Computed values

monoclinic CaAl2O4(102) (P21/m, #11) by r2SCAN+rVV10 → surface energy 1.49 J/m2